| crystal | symmetry | method | remark | mean distance to the nearest neighbour [Å] |
|---|---|---|---|---|
| MoSn2S6 | R-3 | rev-vdW-DF2 | doubtful: the cell's symmetry or starting geometry may have kept it from a lower structure | 2.466 |